Computed values

DFT (r2SCAN) run on Li5Zr6As8 (R-3m) finished: crystallographic density Dx = 5.63 g/cm^3, ΔE vs. competing phases = 40 meV per atom, cohesion energy = 4.51 eV atom⁻¹, DOS at the Fermi level = 0.38 per eV per atom
r²SCAN+U run on FeNd₂O₅ (C2, no. 5) finished: atomic volume = 14.2 Å³ per atom
DFT (r2SCAN) run on CuLi₄F₇ (F-43m, no. 216) finished: largest site-resolved magnetic moment = 1.25 μB, saturation magnetic polarisation Js = 0.00 T, E(lowest non-FM order) − E(FM) = -4 meV per magnetic atom
r²SCAN+U run on Fe₂Li₅O₇ (P-1, no. 2) finished: E_f = -1.83 eV atom⁻¹
r²SCAN+U run on MnRb₂OF₄ (P4/mmm, no. 123) finished: net magnetic moment μ = 0.00 Bohr magnetons per atom
r²SCAN+rVV10 run on BiYSe₃ (Pna2₁, no. 33) finished: atomic volume = 28.7 Å³ per atom
hybrid DFT (HSE06) run on MnNaRb₂F₆ (I4/mmm, no. 139) finished: theoretical smallest direct gap = 3.62 eV
DFT (PBE) run on Zr₅Mg₂O₁₂ (P1, no. 1) finished: E_f = -3.24 eV atom⁻¹
r²SCAN+rVV10 run on IrTl₂Cs₂O₄ (C2/m, no. 12) finished: theoretical smallest direct gap = 0.92 eV
r²SCAN+rVV10 run on Be2PCl (Pna21) finished: crystallographic density Dx = 2.19 g/cm^3, cohesion energy = 3.85 eV atom⁻¹
r²SCAN+U+rVV10 run on CrNa₂O₃ (Fddd, no. 70) finished: net magnetic moment μ = 0.00 Bohr magnetons per atom
DFT (r2SCAN) run on In₄IrNa (Fmmm, no. 69) finished: net magnetic moment μ = 0.00 Bohr magnetons per atom
r²SCAN+rVV10 run on CdNaSb (Pnma, no. 62) finished: E_f = -0.42 eV atom⁻¹
DFT (r2SCAN) run on MnLiN (P2₁/c, no. 14) finished: crystallographic density Dx = 4.10 g/cm^3, cohesion energy = 3.79 eV atom⁻¹, DOS at the Fermi level = 0.06 per eV per atom
DFT (r2SCAN) run on Nb₂Tl₂F₁₁ (I4/mmm, no. 139) (remark: the magnetic order is undecided) finished: largest site-resolved magnetic moment = 0.22 μB, saturation magnetic polarisation Js = 0.04 T, modulus of the electron spin polarization P(EF) = 100 %, E(lowest non-FM order) − E(FM) = 1 meV per magnetic atom
DFT (r2SCAN) run on Ni3AgAs2Se2 (P-3m1), no spin finished: atomic volume = 16.2 Å³ per atom